Tetrakis(dimethylamido)zirconium adsorbed on a-SiO2 (4.1 OH/nm²) (surface cell area 1.45 nm², p = 10 Pa) was studied in transition-state theory on rev-vdW-DF2//r²SCAN+rVV10 (remark: not checked against measurements; one patch of a glass that a learned potential made; the slab has a lower form), where its lg θeq for molecular adsorption at 250 °C, with no reactions considered equals -5.7.